{"compound": "MgInBr2Cl", "space_group": "P4/mmm", "system": "+2% uniaxial strain along [110]", "method": "r²SCAN", "average volume per atom [A^3/atom]": 28}
{"compound": "monoclinic AsTeCl", "space_group": "C2/m", "method": "r2SCAN+D3(BJ)", "average volume per atom [A^3/atom]": 27}